First-principles data

CN-terminated C-face 3C-SiC(111) under −2.3% strain | PBEsol (remark: counted from the hydrogen-terminated face) | additional surface stress -2.84 N/m
KLi3SiO4 in I41/a | r²SCAN | total magnetic moment per atom 0.00 μ_B/atom